First-principles data

## α-cristobalite SiO2(101) with 4.9 single silanols per nm², loss peak (mostly the O-H stretch of OH bonded to Si) in the infrared difference spectrum (after less before, reacting groups only, field normal to the surface, 20 cm-1 line width) of the step O-SiMe3* + ZrCp(NMe2)3 → O-Zr(C5H5)(NMe2)2* + SiMe3(NMe2) (earlier: SiMe3(NMe2) binds at O-H and loses NMe2 as HNMe2), 1.6 nm² cell
r2SCAN+rVV10 results
remark: not checked against measurements; the product may have lower forms
per-cell reduction in infrared intensity I_IR, from peak height as a single-line equivalent: 29 km/mol

## amorphous InGaZnO₄ with 6.9 OH/nm², loss peak (mostly the O-H stretch of weakly hydrogen-bonded OH bonded to Ga and In) in the infrared difference spectrum (after less before, reacting groups only, field normal to the surface, 20 cm-1 line width) of the step O-H* + O-SiH3* → (O)2SiH2* + H2 (earlier: SiH3(NiPr2) binds at O-H and loses NiPr2 as HNiPr2), 1.2 nm² supercell
r2SCAN+rVV10 results
remark: not checked against measurements; one small patch, and a learned potential made the glass; the product may have lower forms
per-cell reduction in infrared intensity I_IR, from peak height as a single-line equivalent: 43 km/mol

## zincblende ZnS(110) surface with one H₂S adsorbed per surface Zn atom and 1/3 of the molecules dissociated to SH + H, loss peak (mostly the S-H stretch of weakly hydrogen-bonded SH bonded to three Zn) in the infrared difference spectrum (after less before, reacting groups only, field normal to the surface, 20 cm-1 line width) of the step S-H* + HfCl4 → S-HfCl3* + HCl, 1.2 nm² supercell
r2SCAN+rVV10 results
remark: not checked against measurements; the product may have lower forms
per-cell reduction in infrared intensity I_IR, from peak height as a single-line equivalent: 4.1 km/mol

## β-Si3N4(0001) with 6.0 NH2 and 6.0 NH per nm², loss peak (mostly the bend of NH bonded to two Si) in the infrared difference spectrum (after less before, reacting groups only, field normal to the surface, 20 cm-1 line width) of the step N-H* + Si(nPr)Cl3 → N-Si(nPr)Cl2* + HCl, 1.5 nm² cell
r2SCAN+rVV10 results
remark: not checked against measurements; the product may have lower forms
per-cell reduction in infrared intensity I_IR, from peak height as a single-line equivalent: 21 km/mol